formula & space group & case & method & remark & result \\
\hline
Y2RuCo & - & (110) film, about 7 Å thick, with Pt for the outermost Co & DFT-HSE06 & - & density of electronic states g(E) within roughly 0.2 eV on either side of the Fermi level 0.443 states/eV per atom; maximum spin magnetic moment on a single atom 1.750 μB \\
monoclinic Cs$_2$CaCd$_2$Te$_4$ & C2/m, no. 12 & neutral cadmium self-interstitial (Cd$_\text{i}$), 36-atom simulation cell, with respect to the elemental phases & DFT-PBEsol & doubtful: it relaxed to a cell whose proportions differ from the given one's by over 8% & defect formation energy 1.37 eV \\